* Mg at the Σ7 (321)[-111] symmetric tilt grain boundary in bcc Mo, substituting on the most open Mo site, one solute atom per 0.93 nm²: r²SCAN (remark: this method missed its lab check) energy change on moving the solute from a substitutional site in bulk Mo to the segregation site -0.50 eV